DFT results

We ran r2SCAN+rVV10//rev-vdW-DF2 on the reaction HCHO* → CH2* + O* on Rh(111) precovered with 3.0 CH2CHCH2 per nm² (1.01 nm² cell) (remark: not checked against measurements; the slab's lower magnetic state isn't used) and found that its reaction energy at infinite separation of the adsorbed species is -0.31 eV.